Simulation summary

PET-MAD-S 1.6 (machine-learned potential) gives a substitutional silver impurity at the molybdenum site (Ag_Mo) in dimolybdenum carbide (Mo₂C) (space group P3̄1m) (on 1 of 18 sublattice sites) a substitutional energy of 2.97 eV.